{"compound": "Zr2BCl2", "space_group": "P-3m1", "method": "r²SCAN+rVV10", "net moment [μB/atom]": 0.00}
{"compound": "Mn3SiN4", "space_group": "P-43m, #215", "method": "r2SCAN", "remark": "the magnetic order is undecided", "net moment [μB/atom]": 0.38}
{"compound": "Sc2BeC2", "space_group": "I4/mmm, #139", "method": "PBE", "net moment [μB/atom]": 0.00}
{"compound": "RbCdZrF7", "space_group": "Cmcm, #63", "method": "r2SCAN", "net moment [μB/atom]": 0.00}
{"compound": "LaNi2In", "space_group": "Pmma, #51", "method": "r2SCAN", "net moment [μB/atom]": 0.00}
{"compound": "Mg2Sb4Te5", "space_group": "R-3m", "method": "PBE", "net moment [μB/atom]": 0.00}
{"compound": "SrNb2O6", "space_group": "Amm2, #38", "method": "r2SCAN", "net moment [μB/atom]": 0.00}
{"compound": "LuPt2Cd", "space_group": "I4/mmm, #139", "method": "r2SCAN", "net moment [μB/atom]": 0.00}
{"compound": "CaGa2Ge2", "space_group": "I4/mmm", "method": "r2SCAN", "net moment [μB/atom]": 0.00}
{"compound": "ordered RbSn0.5Ge0.5F3", "space_group": "Pm, #6", "method": "rev-vdW-DF2", "net moment [μB/atom]": 0.00}
{"compound": "Ni(IO3)2", "space_group": "P21, #4", "method": "r²SCAN+rVV10", "net moment [μB/atom]": 0.00}
{"compound": "SrAuAs", "space_group": "P63/mmc, #194", "method": "r2SCAN", "net moment [μB/atom]": 0.00}
{"compound": "ordered Cs3Br0.5Cl0.5", "space_group": "Fm-3m, #225", "method": "r²SCAN+rVV10", "net moment [μB/atom]": 0.00}
{"compound": "Tm3Au4", "space_group": "R-3", "method": "PBE", "remark": "4f moments left out", "net moment [μB/atom]": 0.00}
{"compound": "Ra5SrO(O2)5", "space_group": "P4/mmm, #123", "method": "r²SCAN+rVV10", "net moment [μB/atom]": 0.00}
{"compound": "MgMn4BeAs4", "space_group": "P-4m2", "method": "r2SCAN", "net moment [μB/atom]": 0.00}